compound & symmetry & case & functional & largest atomic spin magnetic moment [μB] & energy relative to the unstrained structure [meV/atom] & uniaxial stress (tension positive) [GPa] & measured \\
\hline
CeB6 & Pm-3m & +1% uniaxial strain along [111], other dimensions held & PBEsol+D3(BJ) & 0.544 & 0.806 & 2.749 & unstrained CeB6 (CaB6 type, Pm-3m): ordered moment = 0.7 μB (for Ce, 1.3 K) \\